Task: estimate the DFT-r2SCAN result for Ni2CuAuZn4 [R-3m].
Answer: density of states at the Fermi energy including spin-orbit interaction 0.37 per eV per atom

Q: What does r2SCAN+rVV10 give for Nb2PtTe6 [C2/m]?
A: The density of states at the Fermi energy including spin-orbit interaction is 0.22 per eV per atom.

Task: estimate the DFT-r2SCAN result for Ca3Pt4Zn7 [C2/m].
Answer: density of states at the Fermi energy including spin-orbit interaction 0.39 per eV per atom and cohesive energy E_c including the spin-orbit interaction 3.31 eV atom⁻¹

Q: What does DFT-r2SCAN give for Sr2Pd4GeSb3 [P-4m2]?
A: The density of states at the Fermi energy including spin-orbit interaction is 0.53 per eV per atom.